Within r²SCAN with HSE06 band edges, Al on Ta's site in Aurivillius-phase SrBi2Ta2O9 [Cmc21] (with the pure elements as reservoirs) (remark: not checked against measurements) is found to have a formation energy (EF = Eg/2) of 3.14 eV and an energetically most favorable charge state, Fermi level halfway between VBM and CBM of -2 e. Within r²SCAN+rVV10 with HSE06 band edges, Si incorporated on the Mg sublattice in cubic ordered Mg0.75Cd0.25Te [P-43m] (ordered alloy, chemical potentials referenced to the elemental phases) (remark: not checked against measurements) is found to have a formation energy (EF = Eg/2) of 3.56 eV and an energetically most favorable charge state, Fermi level halfway between VBM and CBM of 1 e. Within r²SCAN+rVV10 with HSE06 band edges, Ir incorporated on the As sublattice in monoclinic arsenic(III) selenide [P21/c] (Wyckoff 4e, CN = 3 (Se), ⟨d⟩ = 2.43 Å, μ = μ(pure element) for each species) (remark: a lower state may be missing; not checked against measurements) is found to have a formation energy (EF = Eg/2) of 1.30 eV and an energetically most favorable charge state, Fermi level halfway between VBM and CBM of 0.00 e. Within hybrid DFT (HSE06), Gd incorporated on the Ge sublattice in alpha-quartz germanium oxide (chemical potentials referenced to the elemental phases) (remark: the guest's 4f shell is frozen; not checked against measurements) is found to have a formation energy (EF = Eg/2) of -1.56 eV, an energetically most favorable charge state, Fermi level halfway between VBM and CBM of -1 e, a defect formation energy of the +3 charge state for EF at the valence band edge of -5.21 eV, a defect formation energy of the +2 charge state for EF at the valence band edge of -4.54 eV, a defect formation energy of the +1 charge state for EF at the valence band edge of -2.77 eV and a defect formation energy of the -1 charge state for EF at the valence band edge of 1.23 eV.